Calculated properties

Compound, System, Theory, Remark, A_iso(¹⁷O) [MHz], Principal value of A(¹⁷O) with the smallest magnitude [MHz], Intermediate-magnitude principal value of the ¹⁷O hyperfine tensor [MHz], ¹⁷O hyperfine coupling A_zz (largest-magnitude principal value) [MHz]
amorphous InGaZnO4 generated with a cooling rate of 3 K/ps, "O atom (neighbours Ga at 1.87 Å (which has 4 O), Zn at 1.97 Å (4 O), In at 2.07 Å (4 O); 3.95 Å from the defect) at an O vacancy holding two H (charge +1; as H2; the missing O was bonded to 1 In, 1 Ga and 1 Zn; nearest metals In at 2.1 Å, Zn at 2.4 Å, Zn at 2.9 Å, Ga at 3.0 Å and Ga at 3.2 Å)", HSE06 on r2SCAN geometries, not checked against measurements; a learned potential made the glass; it may ionize in a larger cell; this form is never the stable one in HSE06, -62.6, -50.5, -50.7, -86.7